First-principles data

According to TASK, V_O with 2 N substituted for 2 adjacent O near the amorphous SiO2/amorphous InGaZnO4 interface (model 2) (at a depth of 1.3 Å in amorphous InGaZnO4 from interface 2) (remark: one site in one model; a metastable level in HSE06; the glass itself may hold the carrier; a nearby site is lower; a lower state of another sort isn't counted; the defect moves or rebonds away from this site; includes a wider rearrangement of the stack; an unsure charge correction; the same calculation in HSE06 missed its lab check) has a transition level above valence band of amorphous InGaZnO4 (+3/+2) of 0.75 eV.
At the DFT (r2SCAN) level, V_O–H complex near the a-Al2O3/a-InGaZnO4 interface (at a depth of 1.2 Å in amorphous Al2O3 from interface 1) (remark: one site in one model; one charge is only metastable; the glass itself may hold the carrier; the passivant doesn't stay bonded at the defect; includes a wider rearrangement of the stack; the same calculation in HSE06 missed its lab check) shows a transition level above valence band of amorphous InGaZnO4 (+3/+1) of 2.12 eV.